DFT results

When P on O's site in beta-Ga2O3 (C2/m) (on the O site with 3 Ga neighbours at a mean 1.87 Å, net spin 1 μB at charge +2 and 0 μB at charge +1, in a metastable form at charge +2) is calculated with DFT-HSE06 (remark: one charge is never the lowest (negative U); the host also self-traps holes; from an extrapolated curve; such barriers missed their lab check, and real ones can be far lower), the ΔEb for hole capture, q = +1 (classical, from potential energy curves along the configuration coordinate) is 0.00 eV.

We ran DFT-HSE06 on a defect pair of a Lu dopant on a Hf site and a Lu dopant on a Hf site (Lu_Hf–Lu_Hf) in monoclinic HfO₂ (net spin 1 μB at charge -1 and 0 μB at charge -2, in a metastable form at charge -1) (remark: one charge is never the lowest (negative U); the pair isn't bound at some charges; the host also self-traps holes; from an extrapolated curve; such barriers missed their lab check, and real ones can be far lower) and found that its ΔEb for hole capture, q = -2 (classical, from potential energy curves along the configuration coordinate) is 0.02 eV and its Marcus hole-capture barrier, q = -2 is 0.04 eV.

We ran HISS on Ru on Ti's site in rutile TiO2 (P42/mnm) (net spin 2 μB at charge 0 and 1 μB at charge -1) (remark: depends on the cell's size; such barriers missed their lab check, and real ones can be far lower) and found that its classical electron capture barrier at charge 0 from the configuration coordinate diagram is 0.20 eV and its Marcus barrier height for electron trapping at the defect with charge 0 is 0.18 eV.

When a defect pair of a vacancy on the N sublattice and a Fe dopant on a Ga site (V_N–Fe_Ga) in wurtzite GaN (P6₃mc, #186) (net spin 5 μB at charge +3 and 4 μB at charge +2, in a metastable form at charge +3) is calculated with DD-r²SCAN (remark: such barriers missed their lab check, and real ones can be far lower), the ΔEb for hole capture, q = +2 (classical, from potential energy curves along the configuration coordinate) is 0.06 eV and the Marcus hole-capture barrier, q = +2 is 0.06 eV.

When B on C's site next to a vacancy of C in 4H-SiC (P63mc) (on the quasi-cubic site of C and the quasi-cubic site of C, net spin 1 μB at charge 0 and 0 μB at charge -1) is calculated with DD-r²SCAN (remark: a lower electronic state was found; from an extrapolated curve; such barriers missed their lab check, and real ones can be far lower), the ΔEb for hole capture, q = -1 (classical, from potential energy curves along the configuration coordinate) is 1.37 eV.

We ran DD-r²SCAN on a N interstitial (Nᵢ) in cubic In₂O₃ (net spin 1 μB at charge +2 and 2 μB at charge +1) (remark: one vibration describes it poorly; the host also self-traps holes; from an extrapolated curve; such barriers missed their lab check, and real ones can be far lower) and found that its ΔEb for hole capture, q = +1 (classical, from potential energy curves along the configuration coordinate) is 0.10 eV and its Marcus hole-capture barrier, q = +1 is 0.05 eV.

When a defect pair of a H interstitial and a Mg dopant on an Al site (Hᵢ–Mg_Al) in alpha-Al₂O₃ (R3̄c, #167) (net spin 0 μB at charge 0 and 1 μB at charge -1, in a metastable form at charge 0) is calculated with HISS (remark: one charge is never the lowest (negative U); one vibration describes it poorly; from an extrapolated curve; such barriers missed their lab check, and real ones can be far lower), the classical electron capture barrier at charge 0 from the configuration coordinate diagram is 0.52 eV and the Marcus barrier height for electron trapping at the defect with charge 0 is 0.29 eV.